Computed values

hexagonal SmMgIn (space group P-62m) by r²SCAN + spin-orbit coupling (remark: The undoped crystal's own electrons and holes change the coefficient by 10 μV/K or more up to 10²⁰ per cm³ at 300 K, up to 10²¹ at 600 K and up to 10²¹ at 900 K, and the second set's often at heavier doping and lower temperature too. Those values, of which some even have their sign reversed, hang on the overlap, and on giving electrons and holes the same relaxation time. r2SCAN can close a real gap. In the DFT code and without spin-orbit coupling, HSE06 gives these bands no gap) => intrinsic Seebeck coefficient along the a axis at 300 K 2 μV K⁻¹, intrinsic Seebeck coefficient along the a axis at 600 K -11 μV K⁻¹, intrinsic Seebeck coefficient along the a axis at 900 K -23 μV K⁻¹, Seebeck coefficient Sc of the undoped material at 300 K -26 μV K⁻¹, Seebeck coefficient Sc of the undoped material at 600 K -35 μV K⁻¹, Seebeck coefficient Sc of the undoped material at 900 K -24 μV K⁻¹
4H-SnSe2 (space group P63mc) by r²SCAN and r²SCAN+rVV10 => refractive index for light polarized perpendicular to the c axis 3.151, refractive index for polarisation parallel to the c-axis 2.756 [measured: SnSe2 (P-3m1): refractive index = 3.26 (in the basal plane), refractive index = 2.88 (along c)]
Ag3VSeS3 (space group R3m) by r²SCAN+rVV10 and r²SCAN => maximum thickness-shear electromechanical coupling coefficient k² 1.9 %, highest e31,f under substrate clamping 0.13 C m⁻², maximum energy harvesting figure of merit 0.3 GPa
NZP-type RbZr2(PO4)3 by r2SCAN => root-mean-square displacement of oxygen along the c axis at 298 K 0.110 Å, √⟨u_⊥c²⟩ of O at 298 K 0.117 Å
tetragonal In2GeS (space group I-42d) by r²SCAN+rVV10 and r²SCAN => frequency ω of the strongest infrared-active mode 229 cm^-1, IR intensity of the most intense mode 889 km/mol, ΣI_IR 1557 km/mol, highest infrared-active longitudinal optical mode frequency 273 cm^-1
β-TeO2 (space group Pbca) by r²SCAN and r²SCAN+rVV10 => highest infrared-active longitudinal optical mode frequency 773 cm^-1
red lead (Pb3O4), conduction electrons by r²SCAN + spin-orbit coupling => thermoelectric power (TEP) at 300 K with doping of 1e+18 per cubic centimetre -373 μV K⁻¹, thermoelectric power (TEP) at 300 K with doping of 1e+19 per cubic centimetre -186 μV K⁻¹, thermoelectric power (TEP) at 300 K with doping of 1e+20 per cubic centimetre -57 μV K⁻¹
stannite-type Cu2ZnSiTe4 by r²SCAN and r²SCAN+rVV10 => εs 12.7
monoclinic FeSbO2F2 (space group C2/c), at a temperature of 600 K by r²SCAN+U => κL along a in a single 100 nm grain 3.4 W/(m·K), b-axis lattice thermal conductivity of a single 100 nm grain 1.9 W/(m·K), intragranular κ_lat along the c axis (grain size 100 nm) 2.8 W/(m·K)
monoclinic Sr3Ga2P4 (space group C2/c), conduction electrons by r²SCAN + spin-orbit coupling => max. power factor/τ (T = 300 K) 16 ×10¹⁰ W/(m K² s), max. power factor/τ (T = 600 K) 33 ×10¹⁰ W/(m K² s), max. power factor/τ (T = 900 K) 43 ×10¹⁰ W/(m K² s)
CaCu2O4 (space group I41/a), at 600 K by r2SCAN => frequency ω at which the normalized cumulative κL of 100 nm grains reaches 50% 95 cm^-1, frequency ω at which the normalized cumulative κL of 100 nm grains reaches 90% 211 cm^-1
tetragonal CuMgO2 (space group I4_1/amd), at a temperature of 600 K by r2SCAN => κ_lat 9.2 W/(m·K), isotopically pure lattice thermal conductivity 9.2 W/(m·K), phonon thermal conductivity for a grain size of 100 nm 5.6 W/(m·K), lattice thermal diffusivity (D_lat) 2.2 mm²/s, isochoric volumetric heat capacity 4.07 MJ/(m³ K), anharmonic phonon line width in % of frequency (heat-capacity-weighted average) 5.9